Relaxed structures from a DFT study of As on O's site in HfZrO4 (P-1)

They can include metastable forms and reference structures, such as a clean host or a free molecule. Learned potentials proposed many of the starting structures, and made any amorphous part.

A periodic cell (AsHf24O95Zr24, charge -2, atomic moments summing to 0.7 μB), relaxed in r2SCAN:
144
Lattice="4.2063 -10.4216 -5.2528 -4.2767 -10.3946 5.2606 -6.9153 -0.0147 -10.4522" pbc="T T T"
Zr -3.584 -10.663 -14.183
O -2.528 -9.036 -13.034
O -4.304 -11.308 -12.263
O -4.346 -6.085 -12.25
Zr -0.862 -10.15 -12.05
Hf -3.137 -7.594 -11.561
Hf -3.118 -12.805 -11.55
O -4.846 -8.683 -11.265
O -4.832 -13.899 -11.235
O -6.708 -11.69 -10.56
O -1.569 -11.705 -10.588
O -6.686 -6.505 -10.576
O -6.683 -1.299 -10.568
O -2.057 -9.117 -10.382
O -4.377 -16.691 -10.096
O -3.904 -12.116 -9.677
O -3.888 -6.945 -9.663
Hf -5.916 -18.276 -9.456
Hf -0.466 -8.054 -9.354
Hf -5.579 -2.834 -9.358
Hf -5.608 -13.215 -9.337
Hf -5.605 -8.029 -9.344
Zr -2.681 -10.639 -8.97
Zr -7.795 -5.478 -8.963
Zr -2.849 -15.931 -8.932
Zr -7.928 -15.784 -8.923
Zr -7.844 -10.618 -8.921
Zr -2.695 -5.446 -8.933
O -4.421 -9.528 -8.665
O 0.733 -9.511 -8.563
O -4.406 -4.323 -8.635
O -4.417 -14.6 -8.523
O -6.364 -16.883 -7.96
O -1.107 -11.769 -7.977
O -6.26 -11.743 -7.951
O -1.115 -6.564 -7.954
O -6.189 -6.539 -7.967
O -6.214 -1.38 -7.954
O -1.617 -14.257 -7.728
O -6.793 -14.226 -7.694
O -1.608 -9.068 -7.741
O -6.761 -9.033 -7.703
O -6.726 -3.871 -7.704
O -8.594 -6.289 -7.247
O -8.577 -11.281 -7.008
O -3.401 -11.311 -7.043
O 1.696 -11.318 -7.03
O -3.423 -6.097 -7.016
O -3.426 -16.391 -6.924
Zr -5.127 -10.201 -6.759
Zr -5.188 -15.357 -6.703
Zr -0.039 -10.215 -6.737
Zr -5.172 -5.023 -6.721
Hf -2.314 -18.061 -6.344
Hf -7.403 -12.781 -6.297
Hf -2.25 -12.82 -6.318
Hf -2.237 -7.602 -6.313
Hf -7.47 -7.633 -6.182
O -9.109 -13.881 -5.993
O -3.966 -13.874 -5.975
O -9.21 -8.661 -5.994
O -3.905 -8.685 -6.042
O 1.129 -8.682 -6.025
O -3.946 -3.497 -6.02
O -3.867 -19.272 -5.758
O -5.785 -11.766 -5.352
O -5.83 -16.912 -5.332
O -0.672 -11.73 -5.345
O -5.884 -6.553 -5.308
O -0.671 -6.486 -5.337
O -6.121 -9.254 -5.171
O -6.305 -14.353 -5.076
O -1.16 -14.361 -5.1
O -1.148 -9.153 -5.116
O -6.267 -3.964 -5.084
O -1.131 -3.925 -5.119
O -3.041 -17.341 -4.413
O -2.991 -12.163 -4.416
O 2.127 -12.174 -4.43
O -8.165 -12.119 -4.425
O -3 -6.939 -4.428
O 2.104 -6.948 -4.418
O -3 -1.722 -4.438
Hf 0.427 -13.281 -4.122
Hf -4.703 -13.246 -4.116
Hf -4.693 -8.056 -4.109
Hf 0.415 -8.037 -4.132
Hf -4.717 -2.838 -4.132
Zr -1.82 -15.862 -3.716
Zr -6.834 -10.729 -3.682
Zr -1.777 -10.669 -3.71
Zr -1.806 -5.43 -3.71
O -3.542 -14.731 -3.389
O 1.627 -14.739 -3.397
O 1.589 -9.554 -3.442
O -3.439 -9.548 -3.441
O -3.509 -4.307 -3.419
As -7.941 -8.434 -3.261
O -0.271 -16.996 -2.759
O -5.28 -11.808 -2.674
O -0.176 -11.809 -2.725
O -0.219 -6.56 -2.732
O -5.311 -6.538 -2.727
O -0.773 -19.476 -2.502
O -5.876 -14.27 -2.465
O -0.681 -14.312 -2.456
O -0.691 -9.07 -2.493
O -0.719 -3.843 -2.499
O -5.573 -9.101 -2.407
O -2.604 -16.511 -1.811
O -7.674 -11.323 -1.83
O -2.466 -11.341 -1.801
O -2.534 -6.104 -1.829
Zr 0.989 -15.454 -1.473
Zr -4.293 -15.381 -1.492
Zr -4.171 -10.224 -1.463
Zr 0.886 -10.193 -1.516
Zr -4.285 -5.013 -1.525
Zr 0.865 -4.969 -1.511
Hf -1.465 -18.015 -1.136
Hf -6.516 -12.801 -1.053
Hf -1.313 -12.84 -1.074
Hf -1.345 -7.589 -1.103
Hf -1.355 -2.401 -1.072
O -3.057 -13.899 -0.764
O -3.004 -8.712 -0.774
O -3.038 -3.51 -0.769
O -0.006 -16.843 -0.185
O -4.935 -11.701 -0.078
O -4.916 -6.504 -0.116
O -0.421 -19.543 0.076
O -0.245 -9.119 0.125
O -0.23 -3.919 0.111
O -0.237 -14.311 0.165
O -5.348 -9.14 0.17
O -2.129 -6.899 0.716
O -2.125 -12.128 0.818
Hf -3.855 -13.189 1.102
Hf -3.821 -8.008 1.093
Zr -6.077 -10.611 1.55
O -2.702 -14.692 1.842
O -2.652 -9.508 1.828
O -4.487 -11.748 2.521
Zr -3.416 -10.184 3.732

A periodic cell (AsHf12O47Zr12, charge +3), relaxed in r2SCAN with forces of up to 0.36 eV/Å left:
72
Lattice="-6.0065 5.1987 -5.2178 -6.0416 -5.2094 -5.2139 -3.3502 0.0228 10.493" pbc="T T T"
O -11.043 -1.11 -8.206
O -8.445 -0.816 -7.017
Zr -10.221 0.189 -6.554
Hf -7.389 -2.428 -6.303
Hf -7.408 2.832 -6.326
O -9.076 1.721 -6.014
O -10.955 -1.302 -5.315
O -6.367 -3.879 -5.106
O -6.262 1.247 -5.102
O -11.398 1.27 -5.053
O -8.148 -1.714 -4.406
O -8.147 3.472 -4.409
Hf -9.848 -2.814 -4.109
Hf -9.862 2.419 -4.088
Zr -7.019 -0.184 -3.682
Zr -12.062 -0.202 -3.623
O -8.695 0.91 -3.369
O -10.464 -1.35 -2.679
O -5.395 -1.239 -2.725
O -5.534 -3.79 -2.548
O -5.826 1.535 -2.485
O -10.987 1.365 -2.426
O -2.536 -0.831 -1.779
O -7.462 4.344 -1.814
O -7.654 -0.854 -1.742
O -12.743 -0.845 -1.672
Zr -9.393 0.22 -1.464
Zr -4.257 0.247 -1.504
Zr -14.528 0.218 -1.43
Hf -6.445 -2.366 -1.063
Hf -6.545 2.758 -0.938
O -8.128 -3.506 -0.779
O -3.087 1.783 -0.81
O -8.237 1.761 -0.731
O -4.895 -1.272 -0.105
O -9.976 -1.307 -0.031
O -10.523 1.253 0.197
O -5.389 1.269 0.154
O -7.176 -1.768 0.848
O -12.331 -1.616 0.883
O -7.211 3.446 0.919
Hf -8.875 -2.87 1.12
As -13.326 -0.094 1.079
Hf -8.949 2.436 1.168
Zr -0.984 -0.212 1.46
Zr -6.03 -0.222 1.56
Zr -10.776 -0.234 1.677
O -7.8 0.845 1.841
O -2.619 0.898 1.818
O -7.786 -4.372 1.867
O -4.423 -1.342 2.54
O -9.591 3.869 2.549
O -9.424 -1.417 2.613
O -10.119 -3.843 2.755
O -10.041 1.367 2.802
O -4.901 1.366 2.756
O -6.677 -0.798 3.541
Zr -3.321 0.212 3.741
Zr -8.388 0.258 3.798
Hf -5.487 2.815 4.13
Hf -5.581 -2.387 4.199
O -7.373 -3.316 4.426
O -7.239 1.794 4.49
O -9.244 3.86 5.114
O -4.001 -1.266 5.161
O -9.175 -1.224 5.183
O -4.455 1.301 5.351
O -6.303 -1.831 6.184
Hf -8.165 -2.564 6.283
Hf -8.105 2.299 6.32
Zr -5.131 -0.186 6.788
O -6.892 0.888 7.034

A periodic cell (AsHf24O95Zr24, charge +3), relaxed in r2SCAN:
144
Lattice="4.2063 -10.4216 -5.2528 -4.2767 -10.3946 5.2606 -6.9153 -0.0147 -10.4522" pbc="T T T"
Zr -3.699 -10.659 -14.267
O -2.187 -9.046 -13.058
O -4.151 -11.299 -12.321
O -4.322 -6.114 -12.26
Zr -0.85 -10.232 -11.841
Hf -3.113 -7.605 -11.564
Hf -3.235 -12.885 -11.438
O -4.792 -8.728 -11.274
O -4.928 -13.874 -11.237
O -6.778 -16.876 -10.568
O -6.687 -11.701 -10.554
O -1.607 -11.728 -10.619
O -6.684 -6.525 -10.565
O -2.025 -9.151 -10.35
O -3.868 -6.96 -9.68
O -3.928 -12.177 -9.605
Hf -5.768 -18.234 -9.472
Hf -5.594 -8.018 -9.368
Hf -0.473 -8.016 -9.37
Hf -5.659 -2.971 -9.436
Hf -5.669 -13.242 -9.335
Zr -2.729 -15.862 -8.918
Zr -7.931 -15.813 -8.924
Zr -7.845 -10.619 -8.913
Zr -2.723 -10.635 -8.923
Zr -7.862 -5.464 -8.911
Zr -2.68 -5.439 -8.948
O -4.48 -14.785 -8.681
O 0.662 -9.556 -8.707
O -4.425 -4.338 -8.672
O -4.441 -9.541 -8.646
O -5.903 -1.135 -8.243
O -6.324 -16.913 -7.967
O -1.141 -11.788 -7.985
O -1.114 -6.577 -7.97
O -6.263 -11.766 -7.92
O -6.244 -6.539 -7.948
O -1.635 -14.287 -7.743
O -6.777 -14.242 -7.722
O -1.629 -9.062 -7.734
O -6.741 -9.037 -7.699
O -6.714 -3.707 -7.732
O 1.671 -11.296 -7.07
O -3.438 -16.487 -6.998
O -8.553 -11.274 -6.955
O -3.424 -11.277 -7.004
O -3.425 -6.081 -7.027
O -8.512 -6.012 -6.94
Zr -0.056 -10.205 -6.77
Zr -5.171 -15.403 -6.745
Zr -5.146 -10.18 -6.734
Zr -5.141 -4.986 -6.738
Hf -2.251 -17.993 -6.292
Hf -7.346 -12.81 -6.34
Hf -2.256 -12.815 -6.327
Hf -7.382 -7.598 -6.296
Hf -2.244 -7.597 -6.322
O -3.969 -19.084 -6.062
O 1.124 -8.678 -6.064
O -9.17 -8.537 -6.08
O -9.087 -13.885 -5.987
O -3.985 -13.882 -6.046
O -3.979 -8.649 -6.031
O -3.954 -3.467 -6.036
O -0.696 -11.698 -5.355
O -5.831 -16.899 -5.341
O -0.691 -16.902 -5.327
O -5.78 -11.715 -5.29
O -5.826 -6.486 -5.312
O -0.679 -6.484 -5.346
O -1.194 -14.351 -5.124
O -6.319 -14.325 -5.106
O -6.29 -9.156 -5.071
O -1.175 -9.136 -5.109
O -6.282 -3.946 -5.097
O -1.136 -3.921 -5.118
O 2.065 -12.152 -4.463
O -3.02 -17.372 -4.412
O -2.984 -12.183 -4.405
O -8.136 -12.037 -4.392
O -2.985 -6.948 -4.413
O 2.116 -6.95 -4.449
O -2.996 -1.741 -4.433
O -8.113 -7.071 -4.301
Hf 0.362 -13.237 -4.152
As -9.138 -10.533 -4.177
Hf 0.39 -8.013 -4.155
Hf -4.677 -13.285 -4.14
Hf -4.681 -7.989 -4.134
Hf -4.694 -2.838 -4.125
Zr -1.828 -15.844 -3.708
Zr -1.812 -10.64 -3.711
Zr -1.796 -5.42 -3.702
Zr -6.547 -10.641 -3.576
O -3.57 -14.784 -3.429
O 1.561 -14.732 -3.427
O -3.582 -9.574 -3.425
O 1.594 -9.523 -3.442
O -3.529 -4.336 -3.424
O -0.247 -16.966 -2.715
O -0.203 -11.764 -2.726
O -5.349 -6.578 -2.699
O -0.21 -6.558 -2.732
O -5.214 -11.843 -2.646
O -0.785 -19.458 -2.511
O -5.88 -14.271 -2.483
O -0.755 -14.252 -2.505
O -0.689 -9.058 -2.487
O -0.713 -3.853 -2.51
O -5.814 -9.064 -2.447
O -2.568 -16.479 -1.789
O -2.482 -11.252 -1.758
O -7.571 -11.239 -1.783
O -2.511 -6.087 -1.782
Zr -4.285 -15.383 -1.491
Zr 0.817 -15.379 -1.545
Zr 0.887 -10.198 -1.514
Zr -4.253 -4.997 -1.5
Zr 0.865 -5.01 -1.533
Zr -4.176 -10.178 -1.426
Hf -1.451 -18.018 -1.11
Hf -1.359 -12.797 -1.069
Hf -1.329 -7.592 -1.081
Hf -1.406 -2.405 -1.148
Hf -6.485 -12.827 -1.029
O -3.094 -13.852 -0.792
O -3.038 -8.655 -0.762
O -3.089 -3.484 -0.786
O 0.113 -1.384 -0.186
O -4.93 -11.672 -0.073
O -0.394 -19.5 0.092
O -0.304 -14.331 0.118
O -5.371 -9.112 0.144
O -0.224 -9.136 0.116
O -0.265 -3.993 0.103
O -2.102 -12.14 0.84
O -2.089 -6.951 0.848
Hf -3.845 -13.187 1.109
Hf -3.825 -8.013 1.139
Zr -6.071 -10.607 1.534
O -2.695 -14.708 1.838
O -2.665 -9.542 1.825
O -4.494 -11.739 2.505
Zr -3.411 -10.191 3.738

A periodic cell (AsHf12O47Zr12, charge +7), relaxed in HSE06 with forces of up to 0.13 eV/Å left:
72
Lattice="-6.0065 5.1987 -5.2178 -6.0416 -5.2094 -5.2139 -3.3502 0.0228 10.493" pbc="T T T"
O -8.565 -0.919 -7.078
Zr -10.31 0.087 -6.612
Hf -7.393 -2.458 -6.288
Hf -7.388 2.85 -6.336
O -9.062 1.676 -6.162
O -10.951 -1.317 -5.297
O -6.234 -3.909 -5.155
O -6.271 1.25 -5.087
O -11.349 1.238 -5.009
O -8.143 -1.701 -4.482
O -8.071 3.509 -4.478
Hf -9.731 2.47 -4.26
Hf -9.793 -2.884 -4.137
Hf -4.875 2.347 -4.069
Zr -12 -0.26 -3.697
Zr -6.973 -0.241 -3.744
O -8.776 0.873 -3.368
O -5.397 -1.319 -2.758
O -10.538 -1.461 -2.72
O -5.285 3.827 -2.677
O -5.547 -3.889 -2.556
O -5.905 1.321 -2.497
O -11.159 1.036 -2.014
O -7.692 -1.013 -1.865
O -2.553 -0.863 -1.873
O -7.59 4.26 -1.834
O -12.784 -0.857 -1.527
Zr -9.193 0.169 -1.531
Zr -4.256 0.232 -1.534
Hf -6.413 -2.425 -1.095
Hf -6.465 2.757 -1.048
O -3.037 1.682 -0.783
O -8.072 -3.58 -0.697
O -8.244 1.714 -0.697
As -11.982 0.327 -0.508
O -4.901 -1.296 -0.151
O -10.606 -0.987 -0.147
O -5.369 1.246 0.113
O -10.705 1.402 0.34
O -7.273 -1.667 0.734
O -7.189 3.49 0.895
O -12.727 -0.086 1.02
Hf -8.787 -2.942 1.172
Hf -8.869 2.458 1.163
Zr -6.039 -0.237 1.48
Zr -0.831 -0.208 1.525
Zr -10.858 -0.142 1.923
O -7.71 0.936 1.913
O -2.466 0.936 1.863
O -7.713 -4.37 1.967
O -4.463 -1.499 2.469
O -9.472 -1.409 2.541
O -9.595 3.896 2.548
O -10.107 -3.867 2.744
O -4.832 1.194 2.69
O -9.954 1.382 2.854
O -6.72 -0.816 3.444
Zr -8.728 -5.031 3.725
Zr -3.191 0.206 3.703
Zr -8.342 0.294 3.832
Hf -5.476 2.562 4
Hf -5.483 -2.163 4.166
O -7.166 -3.564 4.49
O -7.234 1.845 4.597
O -9.125 -1.27 5.146
O -3.996 -1.163 5.157
O -9.144 3.933 5.169
O -4.427 1.44 5.347
O -6.387 -1.652 6.035
Hf -8.125 -2.637 6.314
Zr -5.207 -0.129 6.781
O -6.846 1.057 7.096

A periodic cell (AsHf12O47Zr12, charge +6, net moment 1 μB), relaxed in HSE06 with forces of up to 0.20 eV/Å left:
72
Lattice="-6.0065 5.1987 -5.2178 -6.0416 -5.2094 -5.2139 -3.3502 0.0228 10.493" pbc="T T T"
O -8.615 -1.072 -7.203
Zr -10.26 0.13 -6.754
Hf -7.372 2.823 -6.351
Hf -7.363 -2.423 -6.289
O -9.028 1.648 -6.101
O -10.934 -1.292 -5.363
O -6.216 -3.932 -5.149
O -6.29 1.218 -5.106
O -11.345 1.264 -5.01
O -8.176 -1.662 -4.517
O -8.059 3.498 -4.498
Hf -9.799 -2.871 -4.156
Hf -9.713 2.44 -4.25
Hf -4.899 2.287 -4.091
Zr -12.004 -0.244 -3.76
Zr -6.948 -0.288 -3.73
O -8.763 0.875 -3.323
O -5.298 3.81 -2.752
O -10.568 -1.447 -2.731
O -5.37 -1.361 -2.724
O -5.746 -3.899 -2.477
O -5.893 1.291 -2.5
O -11.171 1.02 -2.042
O -7.695 -1.038 -1.876
O -2.547 -0.901 -1.885
O -7.601 4.245 -1.85
O -12.826 -0.894 -1.554
Zr -9.184 0.151 -1.491
Zr -4.234 0.221 -1.52
Hf -6.424 -2.433 -1.064
Hf -6.434 2.771 -1.077
O -2.993 1.639 -0.76
O -8.124 -3.547 -0.693
O -8.167 1.674 -0.696
As -12.017 0.359 -0.589
O -4.893 -1.292 -0.13
O -10.415 -1.201 -0.038
O -5.355 1.257 0.109
O -10.558 1.389 0.247
O -7.288 -1.648 0.753
O -7.182 3.512 0.845
Hf -8.836 2.432 1.147
Hf -8.865 -2.872 1.155
Zr -6.025 -0.238 1.485
Zr -0.849 -0.21 1.506
O -12.841 0.791 1.729
Zr -10.954 -0.103 1.842
O -7.739 -4.339 1.937
O -2.491 0.932 1.855
O -7.669 0.96 1.929
O -4.452 -1.507 2.475
O -9.599 3.885 2.52
O -9.481 -1.346 2.592
O -10.129 -3.839 2.727
O -4.827 1.199 2.692
O -9.963 1.358 2.816
O -6.715 -0.829 3.43
Zr -8.763 -5.025 3.669
Zr -3.19 0.205 3.705
Zr -8.383 0.229 3.806
Hf -5.465 2.551 4.013
Hf -5.469 -2.154 4.165
O -7.2 -3.57 4.477
O -7.23 1.815 4.604
O -3.968 -1.195 5.139
O -9.114 3.924 5.139
O -9.114 -1.292 5.18
O -4.454 1.346 5.337
O -6.381 -1.635 5.992
Hf -8.06 -2.76 6.409
Zr -5.217 -0.153 6.748
O -6.85 1.036 7.104

A periodic cell (AsHf12O47Zr12, charge +5), relaxed in HSE06 with forces of up to 0.38 eV/Å left:
72
Lattice="-6.0065 5.1987 -5.2178 -6.0416 -5.2094 -5.2139 -3.3502 0.0228 10.493" pbc="T T T"
O -8.61 -1.039 -7.296
Zr -10.295 0.122 -6.755
Hf -7.493 2.725 -6.379
Hf -7.39 -2.379 -6.311
O -9.068 1.635 -6.076
O -10.925 -1.28 -5.321
O -6.298 -3.885 -5.215
O -11.342 1.262 -5.079
O -6.235 1.316 -5.118
O -8.172 -1.641 -4.527
O -7.897 3.471 -4.53
Hf -9.812 -2.833 -4.164
Hf -4.792 -2.748 -4.112
Hf -9.782 2.387 -4.123
Hf -4.836 2.264 -4.03
Zr -11.988 -0.183 -3.693
Zr -6.967 -0.238 -3.685
O -8.61 0.926 -3.359
O -10.493 -1.366 -2.716
O -5.374 -1.361 -2.704
O -5.323 3.797 -2.69
O -5.798 -3.889 -2.5
O -10.926 1.323 -2.462
O -5.849 1.291 -2.471
O -2.558 -0.924 -1.897
O -7.713 -0.96 -1.849
O -7.619 4.285 -1.829
O -12.783 -0.879 -1.668
Zr -9.339 0.203 -1.496
Zr -4.237 0.203 -1.486
Hf -6.462 -2.395 -1.065
Hf -6.451 2.788 -1.046
O -8.162 -3.52 -0.759
O -3.029 1.688 -0.797
O -8.148 1.686 -0.721
O -4.861 -1.298 -0.097
O -10.159 -1.343 -0.008
As -12.896 -0.233 0.095
O -5.354 1.257 0.124
O -10.455 1.248 0.171
O -7.243 -1.669 0.764
O -7.191 3.54 0.85
Hf -8.925 -2.792 1.041
Hf -8.834 2.403 1.115
Zr -6.001 -0.249 1.518
Zr -0.893 -0.151 1.559
Zr -10.83 -0.139 1.732
O -12.914 0.843 1.774
O -2.553 0.911 1.829
O -7.738 -4.252 1.889
O -7.653 0.937 1.943
O -4.398 -1.376 2.505
O -10.188 -3.786 2.624
O -9.437 -1.333 2.604
O -9.603 3.876 2.56
O -4.86 1.289 2.685
O -9.96 1.346 2.8
Zr -8.77 -4.919 3.466
O -6.709 -0.936 3.458
Zr -3.284 0.174 3.711
Zr -8.318 0.248 3.814
Hf -5.425 2.653 4.018
Hf -5.472 -2.394 4.153
O -7.193 -3.842 4.582
O -7.175 1.837 4.631
O -4.006 -1.299 5.14
O -9.127 -1.235 5.179
O -4.479 1.246 5.289
O -8.525 4.27 5.336
O -6.391 -1.758 5.985
Zr -5.249 -0.235 6.689
O -6.864 0.95 7.087

A periodic cell (AsHf12O47Zr12, charge +4, net moment 1 μB), relaxed in HSE06 with forces of up to 0.15 eV/Å left:
72
Lattice="-6.0065 5.1987 -5.2178 -6.0416 -5.2094 -5.2139 -3.3502 0.0228 10.493" pbc="T T T"
O -8.574 -1.04 -7.309
Zr -10.265 0.161 -6.754
Hf -7.367 -2.401 -6.322
Hf -7.433 2.803 -6.323
O -9.038 1.596 -6.012
O -10.9 -1.279 -5.356
O -6.235 -3.93 -5.185
O -11.382 1.246 -5.089
O -6.251 1.217 -5.089
O -8.156 -1.66 -4.529
O -8.123 3.472 -4.456
Hf -9.809 -2.835 -4.167
Hf -4.769 -2.725 -4.103
Hf -4.872 2.297 -4.095
Hf -9.812 2.364 -4.124
Zr -12.004 -0.179 -3.679
Zr -6.976 -0.248 -3.684
O -8.625 0.898 -3.338
O -5.286 3.86 -2.799
O -10.489 -1.366 -2.709
O -5.376 -1.335 -2.712
O -5.764 -3.876 -2.515
O -5.848 1.331 -2.482
O -10.933 1.321 -2.443
O -2.564 -0.918 -1.892
O -7.711 -0.961 -1.822
O -7.594 4.292 -1.841
O -12.772 -0.864 -1.633
Zr -9.33 0.215 -1.483
Zr -4.237 0.219 -1.507
Hf -6.46 -2.409 -1.071
Hf -6.436 2.806 -1.067
O -3.003 1.672 -0.787
O -8.165 -3.525 -0.748
O -8.123 1.701 -0.732
O -4.893 -1.296 -0.119
O -10.144 -1.339 0.013
O -5.343 1.26 0.116
As -12.827 -0.105 0.18
O -10.407 1.282 0.188
O -7.232 -1.707 0.792
O -7.151 3.517 0.85
Hf -8.905 -2.839 1.086
Hf -8.822 2.427 1.115
Zr -6.003 -0.251 1.504
Zr -0.91 -0.217 1.476
Zr -10.767 -0.111 1.754
O -2.542 0.924 1.825
O -12.783 0.958 1.82
O -7.75 -4.315 1.905
O -7.678 0.91 1.921
O -4.42 -1.364 2.497
O -9.625 3.887 2.468
O -9.408 -1.345 2.616
O -10.147 -3.818 2.68
O -4.865 1.303 2.689
O -9.926 1.374 2.841
O -6.7 -0.912 3.454
Zr -8.755 -5.031 3.568
Zr -3.268 0.184 3.69
Zr -8.307 0.242 3.833
Hf -5.418 2.678 4.032
Hf -5.457 -2.361 4.148
O -7.141 -3.753 4.573
O -7.183 1.851 4.609
O -3.98 -1.276 5.109
O -9.21 3.899 5.091
O -9.116 -1.276 5.167
O -4.477 1.263 5.3
O -6.382 -1.696 5.972
Zr -5.228 -0.204 6.698
O -6.861 0.988 7.08

A periodic cell (AsHf12O47Zr12, charge +3), relaxed in HSE06 with forces of up to 0.15 eV/Å left:
72
Lattice="-6.0065 5.1987 -5.2178 -6.0416 -5.2094 -5.2139 -3.3502 0.0228 10.493" pbc="T T T"
O -8.579 -1.052 -7.325
Zr -10.262 0.151 -6.754
Hf -7.469 2.791 -6.353
Hf -7.358 -2.411 -6.346
O -9.05 1.565 -5.981
O -10.896 -1.287 -5.363
O -6.256 -3.931 -5.175
O -11.397 1.243 -5.085
O -6.252 1.181 -5.094
O -8.158 -1.662 -4.541
O -8.174 3.482 -4.459
Hf -9.81 -2.835 -4.169
Hf -4.885 2.293 -4.118
Hf -9.825 2.355 -4.112
Zr -6.974 -0.267 -3.69
Zr -12.019 -0.183 -3.663
O -8.613 0.899 -3.335
O -5.299 3.851 -2.809
O -10.472 -1.357 -2.715
O -5.373 -1.345 -2.726
O -5.753 -3.886 -2.519
O -5.851 1.326 -2.489
O -10.918 1.327 -2.439
O -2.59 -0.926 -1.902
O -7.604 4.291 -1.853
O -7.703 -0.967 -1.821
O -12.782 -0.895 -1.685
Zr -14.695 0.125 -1.569
Zr -9.321 0.224 -1.478
Zr -4.243 0.224 -1.517
Hf -6.455 -2.417 -1.073
Hf -6.437 2.812 -1.078
O -3.004 1.665 -0.787
O -8.155 -3.533 -0.738
O -8.105 1.699 -0.732
O -4.899 -1.297 -0.126
O -10.087 -1.331 -0.007
O -5.342 1.26 0.116
O -10.367 1.313 0.187
As -12.918 -0.104 0.264
O -7.22 -1.713 0.8
O -7.148 3.524 0.825
Hf -8.896 -2.85 1.114
Hf -8.822 2.441 1.128
Zr -6.002 -0.247 1.509
Zr -0.918 -0.233 1.455
Zr -10.786 -0.108 1.699
O -2.542 0.931 1.827
O -7.742 -4.32 1.916
O -7.672 0.918 1.917
O -12.732 0.998 1.867
O -4.426 -1.353 2.497
O -9.626 3.89 2.471
O -9.413 -1.344 2.602
O -10.123 -3.834 2.706
O -4.869 1.326 2.703
O -9.93 1.375 2.834
O -6.702 -0.9 3.452
Zr -3.274 0.2 3.693
Zr -8.322 0.241 3.819
Hf -5.417 2.73 4.043
Hf -5.461 -2.356 4.16
O -7.084 -3.697 4.569
O -7.186 1.855 4.607
O -3.97 -1.254 5.113
O -9.313 3.821 5.075
O -9.112 -1.295 5.153
O -4.476 1.289 5.317
O -6.374 -1.666 5.983
Hf -8.104 -2.718 6.372
Zr -5.201 -0.182 6.713
O -6.855 1.008 7.085

A periodic cell (AsHf12O47Zr12, charge +2, net moment 1 μB), relaxed in HSE06 with forces of up to 0.21 eV/Å left:
72
Lattice="-6.0065 5.1987 -5.2178 -6.0416 -5.2094 -5.2139 -3.3502 0.0228 10.493" pbc="T T T"
O -8.526 -0.99 -7.216
Zr -10.246 0.157 -6.733
Hf -7.345 -2.411 -6.33
Hf -7.427 2.816 -6.346
O -9.061 1.622 -6.014
O -10.89 -1.287 -5.343
O -6.3 -3.94 -5.14
O -11.389 1.234 -5.091
O -6.257 1.211 -5.099
O -8.136 -1.7 -4.488
O -8.157 3.467 -4.439
Hf -9.804 -2.842 -4.161
Hf -4.84 2.285 -4.114
Hf -9.826 2.362 -4.117
Zr -6.952 -0.268 -3.692
Zr -12.008 -0.21 -3.668
O -8.631 0.877 -3.362
O -5.308 3.832 -2.767
O -10.453 -1.37 -2.703
O -5.356 -1.362 -2.746
O -5.738 -3.898 -2.523
O -5.843 1.314 -2.487
O -10.942 1.312 -2.445
O -2.561 -0.9 -1.873
O -7.674 -0.937 -1.8
O -7.608 4.298 -1.825
O -12.775 -0.944 -1.698
Zr -9.33 0.23 -1.487
Zr -4.236 0.213 -1.524
Hf -6.443 -2.422 -1.094
Hf -6.435 2.803 -1.076
O -8.169 -3.511 -0.772
O -8.129 1.718 -0.761
O -3.021 1.69 -0.801
O -4.894 -1.296 -0.135
O -10.06 -1.317 -0.015
O -5.344 1.257 0.114
O -10.406 1.306 0.165
As -12.995 -0.431 0.416
O -7.188 -1.744 0.82
O -7.14 3.49 0.823
Hf -8.877 -2.853 1.115
Hf -8.854 2.462 1.113
Zr -6.012 -0.232 1.51
Zr -0.917 -0.237 1.476
Zr -10.782 -0.118 1.678
O -7.741 -4.371 1.842
O -12.746 0.888 1.824
O -2.567 0.893 1.816
O -7.716 0.898 1.867
O -4.442 -1.367 2.492
O -9.589 3.906 2.49
O -9.408 -1.341 2.59
O -10.096 -3.815 2.715
O -4.871 1.33 2.701
O -9.954 1.391 2.813
O -6.649 -0.773 3.481
Zr -8.574 -4.97 3.695
Zr -3.296 0.184 3.702
Zr -8.342 0.251 3.805
Hf -5.417 2.726 4.063
Hf -5.56 -2.379 4.151
O -7.355 -3.317 4.344
O -7.201 1.821 4.575
O -3.98 -1.25 5.12
O -9.293 3.864 5.093
O -9.131 -1.257 5.163
O -4.469 1.293 5.33
O -6.323 -1.711 6.048
Hf -8.07 -2.755 6.297
Zr -5.15 -0.194 6.738
O -6.837 0.986 7.079
